First-principles data

Lu2MnS4 (space group Fd-3m), neutral Lu vacancy, 28-atom cell
functional: DFT (PBEsol)
mean radial displacement of the defect's first coordination shell (positive outward): 0.110 Å
maximum host-atom displacement: 0.160 Å

ordered AlP0.25As0.25Sb0.5 (space group R3m), point defect V_As^0, 32-site supercell
functional: DFT (PBE)
mean radial displacement of the defect's first coordination shell (positive outward): -0.300 Å
maximum host-atom displacement: 1.023 Å

HfNb3Al2C2 (space group P3m1), neutral Al vacancy (next to 6 Al and 6 Nb), 32-atom cell
functional: r2SCAN meta-GGA
mean radial displacement of the defect's first coordination shell (positive outward): -0.017 Å
maximum host-atom displacement: 0.078 Å

rutile CrO2 (space group P42/mnm), point defect V_O^0, 24-site supercell
functional: DFT (PBEsol)
mean radial displacement of the defect's first coordination shell (positive outward): 0.183 Å
maximum host-atom displacement: 0.275 Å

Cu3P (space group P-3c1), point defect V_Cu^0 (next to 3 P), 24-site supercell
functional: DFT (PBE)
mean radial displacement of the defect's first coordination shell (positive outward): -0.065 Å
maximum host-atom displacement: 0.065 Å

PtPdSe2S2 (space group P21), point defect V_Se^0 (site 1 of 2), 24-site supercell
functional: rev-vdW-DF2
mean radial displacement of the defect's first coordination shell (positive outward): -0.070 Å
maximum host-atom displacement: 0.360 Å

LaScIr4 (space group F-43m), point defect V_La^0, 24-site supercell
functional: DFT (PBEsol)
mean radial displacement of the defect's first coordination shell (positive outward): -0.164 Å
maximum host-atom displacement: 0.661 Å

TiNbCN (space group R3m), neutral Nb vacancy, 28-atom cell
functional: DFT (PBE)
mean radial displacement of the defect's first coordination shell (positive outward): 0.041 Å
maximum host-atom displacement: 0.140 Å

Pb6S5Se (space group P2/m), neutral S vacancy (site 3 of 3), 24-atom cell
functional: r2SCAN meta-GGA
mean radial displacement of the defect's first coordination shell (positive outward): -0.066 Å
maximum host-atom displacement: 0.081 Å

ordered ZnS0.6Te0.4 (space group C2), point defect V_Te^0, 40-site supercell
functional: DFT (PBEsol)
mean radial displacement of the defect's first coordination shell (positive outward): -0.170 Å
maximum host-atom displacement: 0.901 Å

ordered Sn0.25Ge0.5Si0.25O2 (space group Cmm2), point defect V_Ge^0 (site 1 of 2), 24-site supercell
functional: DFT (PBEsol)
mean radial displacement of the defect's first coordination shell (positive outward): 0.085 Å
maximum host-atom displacement: 0.161 Å

ordered Sn0.5Ge0.5Se0.5Te0.5 (space group R3m), point defect V_Se^0, 28-site supercell
functional: r2SCAN meta-GGA
mean radial displacement of the defect's first coordination shell (positive outward): -0.101 Å
maximum host-atom displacement: 0.179 Å